DFT results

GeSiO₄ [P3̄m1, no. 164] by DFT-PBEsol -> volume per atom 18.9 Å³ per atom
BaPbZr₂O₆ [Pmm2, no. 25], -0.8% uniaxial strain along [001] by DFT-PBEsol -> calculated smallest direct gap 3.524 eV
CaZnO₂ [P6̄m2, no. 187] by DFT-r2SCAN -> formation enthalpy -2.21 eV atom⁻¹
Sr₂Ga₃Al₅ [P2, no. 3], -1.2% uniaxial strain along [001] by PET-MAD-S 1.6 (machine-learned potential) -> E(ε) − E(0) 0.906 meV atom⁻¹, σ_uniaxial (tensile > 0) -1.124 GPa